Computed values

r²SCAN+rVV10 gives Pm-3m LaPb3(110) on Pm-3m NbIr3(110) a work of separation of 3.13 J/m², a shortest distance across of 2.70 Å and a contact potential of -0.815 eV.